DFT results

Ga₃AlN₄ [Amm2, #38], +3% axial strain in the [001] direction by r2SCAN → E_strain 5.650 meV per atom, axial stress under uniaxial loading (tensile positive) 5.789 GPa
NaZnSeH [R3̄m, #166], (112̄0)-plane biaxial strain: +1.5%, cell clamped out of plane by rev-vdW-DF2 → E_strain 1.776 meV per atom, mean biaxial stress (tension positive) 1.054 GPa
Cd₄Co [I4/m, #87], ε_biax = +1.5% in the (001) plane by PET-OMat-S (machine-learned potential) → E_strain 1.062 meV per atom, mean biaxial stress (tension positive) 0.512 GPa
Al2NP [R3m], -3% biaxial strain in the (0001) plane by LDA → E_strain 18.60 meV per atom, mean biaxial stress (tension positive) -6.331 GPa
Sc5C3N [P63mc], +4.5% shear strain between [0001] and [1-100] by SOGGA → E_strain 2.163 meV per atom, shear stress 1.427 GPa
SiO₂ [C2, #5], +0.75% axial strain in the [100] direction by PBEsol → E_strain 0.178 meV per atom, axial stress under uniaxial loading (tensile positive) 0.447 GPa
Al₅As₄Sb [I4̄m2, #119], +1% axial strain in the [001] direction by MS1 → E_strain 0.587 meV per atom, axial stress under uniaxial loading (tensile positive) 0.787 GPa
anti-ThCr2Si2-type La₂BiO₂, ε_biax = +0.8% in the (001) plane by SevenNet-l3i5 (machine-learned potential) → E_strain 0.959 meV per atom, mean biaxial stress (tension positive) 0.811 GPa
Rh2Ni3 [Immm], -1.5% biaxial strain in the (100) plane by SevenNet-l3i5 (machine-learned potential) → E_strain 6.179 meV per atom, mean biaxial stress (tension positive) -5.247 GPa
PbSb2O6-type CaSb₂O₆, ε_biax = -3% in the (0001) plane by rev-vdW-DF2 → E_strain 24.18 meV per atom, mean biaxial stress (tension positive) -9.557 GPa
Ta₃Mn₃Ir₃Al₂Tl [Imm2, #44], (001)-plane biaxial strain: -2.25%, cell clamped out of plane by r2SCAN → E_strain 27.09 meV per atom, mean biaxial stress (tension positive) -13.89 GPa
HgSe [P3221], -0.75% uniaxial strain along [1-100] by SevenNet-l3i5 (machine-learned potential) → E_strain 0.054 meV per atom, axial stress under uniaxial loading (tensile positive) -0.079 GPa
Sc₂Ru₂Al [Immm, #71], ε_biax = -0.8% in the (001) plane by PET-OMat-S (machine-learned potential) → E_strain 1.898 meV per atom, mean biaxial stress (tension positive) -2.152 GPa
Mg3Zn4O7 [R3m], +2% biaxial strain in the (0001) plane by r2SCAN → E_strain 7.624 meV per atom, mean biaxial stress (tension positive) 5.083 GPa
Cd3Zn2S4Se [R3m], -1.5% uniaxial strain along [11-20], other dimensions held by MACE-MPA-0 (machine-learned potential) → E_strain 1.366 meV per atom, axial stress under uniaxial loading (tensile positive) -1.205 GPa
wurtzite CdS [P63mc], +3% uniaxial strain along [0001], other dimensions held by optB88-vdW → E_strain 5.538 meV per atom, axial stress under uniaxial loading (tensile positive) 2.571 GPa